Task: estimate the r²SCAN+rVV10 result for InBN<sub>2</sub> [P-6m2, #187] (with the lattice vectors of GaBN<sub>2</sub>).
Answer: average DOS within approximately ±0.2 eV of the Fermi level 0.159 states/eV per atom and mean carrier speed at the Fermi energy 3.590 10⁵ m/s

Task: estimate the GGA-PBEsol result for Ni<sub>2</sub>Pd [C2/c, #15].
Answer: average DOS within approximately ±0.2 eV of the Fermi level 1.606 states/eV per atom, spin polarization near the Fermi level -80.66 % and maximum spin magnetic moment on a single atom 0.781 Bohr magnetons

Task: estimate the GGA-PBEsol result for InBTeF4 [F-43m].
Answer: average DOS within approximately ±0.2 eV of the Fermi level 0.079 states/eV per atom

Q: What does rev-vdW-DF2 give for D019 InTi<sub>3</sub> [P6<sub>3</sub>/mmc, #194] (remark: doubtful)?
A: The average DOS within approximately ±0.2 eV of the Fermi level is 0.854 states/eV per atom.